antipolar orthorhombic (Pbca) ZrO2 with Zn on 3.12% of the cation sites and compensating vacancies on 1.56% of the O sites, stress-free, one quasi-random Zr31ZnO63 cell by r2SCAN+rVV10 -> average Bader charge per Zn atom 1.37 e, average Bader charge per Zr atom 2.69 e, average Bader charge per O atom -1.34 e
α-Ga2O3 (R-3c), Ta on Ga's site by DFT (r2SCAN) (remark: the spin is unsure) -> number of unpaired electrons (q = +2) 0.0, number of unpaired electrons (q = +1) 1
clean NiSi(010) (Pnma setting, b the shortest axis), surface Ni atom (bonded to 4 Si, and to Cl and Ta of the adsorbate; 0.4 Å above the adsorbate-free surface's top heavy atom) beside reacted TaCl5 (split into Cl3Ta (on Ni and Si) and 2 × Cl (on Si)), at a coverage of 0.89/nm² by RPBE ΔSCF on r2SCAN+rVV10 geometries (remark: its lab check passed, but had no case like this; the thin slab distorts; the surface is metastable, as it has a lower form; its calibration, in a metal, may not carry over; other products may be lower) -> E_B(Ni 2p3/2) (E_F = 0, calibrated to one experimental line) 852.92 eV
Pca21-phase HfO2 doped with 3.12% La and 3.12% Sc (cation-site basis) and containing 1.56% compensating O vacancies (O-site basis), zero pressure, one Hf30LaScO63 SQS by DFT (LDA) (remark: not checked against measurements) -> ⟨ε_∞⟩ 5.15
pristine W(110), ordered monolayer of the carboxylic acid C12H24O3 (R-COOH → RCOO* + ½ H2, R = 11-hydroxyundecyl), surface density 3.54 molecules per nm², 1 in each cell by rev-vdW-DF2 (remark: a carboxylate has bent over, and binds through its carbon too) -> number of tail bonds in the gauche conformation 0 per cell, ⟨N_bonds⟩ (molecule–surface) 6 per molecule, mean O_ads–W_surf bond length 2.19 Å, mean C_ads–W_surf bond length 2.44 Å
reaction CrO2I2(g) + e⁻ → CrOI2(g) + O⁻(g) by PBE0-D3(BJ)//ωB97X-D3(BJ) (remark: not checked against measurements; the double hybrid and the other functionals disagree) -> thermodynamic threshold (T = 0 K) 2.36 eV
Pd5SnSi (P4/mmm), r2SCAN structure by LAK -> a-axis ρ₀λ figure of merit in the constant-mean-free-path approximation 27.2 ×10⁻¹⁶ Ω m², (ρ₀λ)_c, constant mean free path 25.1 ×10⁻¹⁶ Ω m², ρ_0λ from the directionally averaged conductivity in the constant-mean-free-path approximation 26.5 ×10⁻¹⁶ Ω m²
c-[C(C(CH2)2)CH(O)CHC(CH)CHCH]* + O* → c-[C(C(CH2)2)CH(O)CHC(C)CHCH]* + OH* on Ru(0001) by rev-vdW-DF2 (remark: not checked against measurements) -> reaction energy with each species adsorbed separately 0.47 eV
amorphous Si2N2O slab bearing NH2 (1.7 nm⁻²), OH (3.4 nm⁻²) and NH (3.4 nm⁻²), reaction O-H* + SiH4 → O-SiH3* + H2, supercell area of 1.18 nm² by optB88-vdW//r2SCAN+rVV10 (remark: r2SCAN+rVV10 missed its lab check on barriers; its edge-sharing tetrahedra may be unusually reactive; one patch of a glass that a learned potential made; the slab has a lower form) -> activation barrier from the adsorbed state 1.41 eV, E_TS − E(separated reactants) 1.06 eV
elementary step Mo(NH2)Br* → Mo(HBr)(NH)* on β-Mo2N(001) with Mo/N termination by harmonic transition-state theory on r2SCAN+rVV10//rev-vdW-DF2 (remark: the same calculation in rev-vdW-DF2 missed its lab check on barriers; only an estimate, as no saddle converged) -> log₁₀ of the backward rate constant k_b (s⁻¹) at 300 °C 12.3
free-standing fluorite (Fm-3m) CeO2(100) slab with 6 cation layers, with 1 adsorbed NH3 per face in a 29 Å² surface unit cell by one-shot HSE06 on r2SCAN+rVV10 orbitals and geometries (remark: not checked against measurements) -> surface formation energy (mean of both faces, relative to the crystal and free NH3 at 0 K) 1.16 J/m², energy relative to the bulk cubic (fluorite, Fm-3m) phase and free NH3 at 0 K 355.1 meV per cation, total-energy change on adsorption per NH3 added to the pristine slab (negative if stabilizing) -0.645 eV
MoCl2 on Si-terminated Mo3Si(110) by rev-vdW-DF2 -> smallest bond length between Mo of the adsorbate and Si of the surface 2.45 Å, shortest bond between an Mo atom of the adsorbate and an Mo atom of the surface 2.57 Å, smallest bond length between Cl of the adsorbate and Mo of the surface 2.59 Å, maximum Mo–Cl bond distance in the adsorbate 2.42 Å